crystal, symmetry, case, functional, remark, result, expt.
MgZnGe2O6, Cm, -, rigid-ion Morse (force field), -, bulk modulus 124 GPa, -
WSTe, R3m, "sheet, 4 layers", DFT-LDA, doubtful, work function 5.98 eV, -
In3NPSb, P3m1, "neutral point defect V_N, vs. pure elements, 24 atoms/cell", WC, doubtful: it includes the strain energy of another functional's geometry, defect formation energy -0.97 eV, -
Ni3Ga4, C2/m, "(001) facet, slab thickness = 9.3 Å", GGA-PBE, -, theoretical band gap 0.00 eV, -
AlInGaB3N3P3, P3, -, PET-OMat-S+D3(BJ) (machine-learned potential), -, bulk modulus 152 GPa, -
fcc Au, -, "neutral point defect N_i, vs. pure elements, 27 atoms/cell", GGA-PBE, doubtful, defect formation energy 4.06 eV, -
CdS, -, "(11-20)-oriented film, t ≈ 8 Å, outermost S atoms replaced with Te", DFT-LDA, -, electron affinity 4.08 eV, -
Bi3SbSeTe5, Cm, "freestanding sheet, N = 3 layers", HSE06 hybrid DFT, -, theoretical smallest direct gap 0.581 eV, -
ZrN, P6_3/mmc, "(10-10) facet, slab thickness = 8.2 Å", GGA-PBEsol, -, work function 3.44 eV, ZrN (Fm-3m): work function = 3.9 eV
4H-Ge, P6_3/mmc, "(0001) facet, H-terminated 13.2 Å slab", GGA-PBEsol, -, ionization energy 4.32 eV, -
Na3BiO4, P2/c, "neutral point defect V_O (4-fold site), vs. pure elements, 32 atoms/cell", DFT-LDA, doubtful: it includes the strain energy of another functional's geometry, defect formation energy 2.57 eV, -
Ni, Fm-3m, "(111) surface, 8.0 Å film", GGA-PBE, doubtful: it includes the strain energy of another functional's geometry, surface energy 1.91 J/m2, Ni (Fm-3m): mean surface energy = 2.28 J/m² (solid-vapor surface)
HfSe2, -, freestanding sheet, GGA-PBEsol, -, lattice constant a 3.707 Å; height between the outermost atoms 3.140 Å, -
Ga2SeS, P-6m2, "point defect Cl_S, sublattice concentration 1/8", r2SCAN+rVV10, -, lattice constant a 3.678 Å; lattice constant c 15.80 Å; mean distance from the doped site to its 3 nearest neighbours 2.639 Å; change in volume per atom 0.499 %, -
In2AlSb2As, P3m1, "neutral point defect O_i, 24 atoms/cell", GGA-PBEsol, -, theoretical gap between filled and empty levels 0.015 eV, -
gamma-CuCl, -, "point defect Br_Cl, sublattice concentration 1/16", GGA-PBE, -, lattice constant a 5.443 Å; mean distance from the doped site to its 4 nearest neighbours 2.468 Å; change in volume per atom 1.005 %, -